Computed values

When the Sb–vacancy pair (Sb_{Si}–Vac_{Si}) in Si (charge -2, spin 1/2, about D3d symmetry, nucleus: Si with 4 Si at 2.36 Å, 3.84 Å from the atom with the most spin, mean of 6 alike) is calculated with PBEsol on HSE06 geometries (remark: probably depends on the cell's size; sensitive to the k-mesh), the local spin population from Voronoi analysis is 0.003 electrons. We ran DD-PBE0 on HSE06 geometries on a carbon–silicon divacancy (Vac_{C}–Vac_{Si}) in zinc-blende SiC (3C polytype, charge +1, spin 3/2, about C3v symmetry, nucleus: Si with 4 C at 1.88 to 1.89 Å, 4.61 Å from the atom with the most spin, mean of 6 alike) (remark: a state with opposed spins is lower; not HSE06's ground state) and found that its local spin population from Voronoi analysis is 0.007 electrons. We ran r²SCAN on HSE06 geometries on a B dopant on a Si site paired with a Ge dopant on a Si site (B_{Si}–Ge_{Si}) in alpha-quartz SiO2 [P3_221, #154] (charge 0, spin 1/2, about C1 symmetry, nucleus: Si with 4 O at 1.61 Å, 4.26 Å from the atom with the most spin) and found that its local spin population from Voronoi analysis is 0.000 electrons. We ran DD-PBE0 on HSE06 geometries on Co in an interstitial position (Co_{i}) in monoclinic HfO2 (charge +2, spin 1/2, about Ci symmetry, nucleus: Co with 4 O at 1.87 to 1.89 Å and 2 Hf at 2.53 Å, part of the defect and with the most spin) and found that its local spin population from Voronoi analysis is 1.003 electrons. When Pt on Si's site in β-Si3N4 [P63/m] (charge -3, spin 1/2, about C1 symmetry, nucleus: Si with 4 N at 1.70 to 1.76 Å, 2.84 Å from the atom with the most spin) is calculated with DD-PBE0 on HSE06 geometries, the local spin population from Voronoi analysis is 0.018 electrons.